Compound	System	Theory	Remark	Result
bare m-ZrO2(-111) surface	C atom (bonded to 2 H, C and Al, and to Zr of the surface) of intact adsorbed AlEt3, coverage 0.75 per nm²	r2SCAN+rVV10	-	length of the shortest carbon–hydrogen bond 1.10 angstrom; largest bonded C–H distance 1.11 angstrom; carbon–carbon bond length 1.53 angstrom; bond length d(C-Al) 2.10 angstrom; C–Zr bond length to the surface 2.68 angstrom; Δz above the uppermost heavy atom of the adsorbate-free surface 1.8 angstrom
hydroxyl-terminated wurtzite ZnO(0001) with bridging OH at a surface density of 5.6 nm⁻²	C atom (in C9H17N2Zr; bonded to 3 H and N; one of 4 alike) of the adsorbed product of the step O-H* + ZrCp(NMe2)3 → O-Zr(C5H5)(NMe2)2* + HNMe2, coverage 0.92 per nm²	r2SCAN+rVV10	the slab has an unscreened polarization field; the product may have lower forms	length of the shortest carbon–hydrogen bond 1.09 angstrom; largest bonded C–H distance 1.11 angstrom; bond length d(C-N) 1.47 angstrom; Δz above the uppermost heavy atom of the adsorbate-free surface 1.4 angstrom
bare β-Ga2O3(010)	C atom (in C2H6N; bonded to 3 H and N; C-N 1.46 Å) of reacted SiH(NMe2)3 (split into C4H12N2Si (on Ga and O), H (on Ga) and C2H6N (on Ga)), coverage 0.73 per nm²	r2SCAN+rVV10	the surface is metastable, as it has a lower form; other products may be lower	length of the shortest carbon–hydrogen bond 1.09 angstrom; largest bonded C–H distance 1.10 angstrom; Δz above the uppermost heavy atom of the adsorbate-free surface 2.4 angstrom
bare m-HfO2(001) surface	C atom (in C4H10Al; bonded to 2 H, C and Al) of reacted AlEt3 (split into C4H10Al (on Hf and O) and C2H5 (on Hf)), coverage 0.95 per nm²	r2SCAN+rVV10	the surface is metastable, as it has a lower form; other products may be lower	length of the shortest carbon–hydrogen bond 1.09 angstrom; largest bonded C–H distance 1.10 angstrom; carbon–carbon bond length 1.54 angstrom; bond length d(C-Al) 1.96 angstrom; Δz above the uppermost heavy atom of the adsorbate-free surface 2.9 angstrom